Computed values

formula & case & method & remark & E$_{TS}$ − [E(neutral passivated site) + E(HF, gas)] [eV] \\
\hline
Si dangling bond back-bonded to two Si and one O near the Al$_{2}$O$_{3}$/Si(001) interface & 0.6 Å into the Si from interface 2, the lower (001) face of Si against Al2O3, total charge 0, reaction: Si-H + HF → Si-F + H2 & r2SCAN & one path at one site in one model; r2SCAN's zero-point terms may not suit the hybrids; not checked against measurements & 0.49 \\